Formula; Symmetry; Theory; Volume [Å³ per atom]
Hf₃SiO₈; P2/m, #10; SevenNet-l3i5 (machine-learned potential); 11.5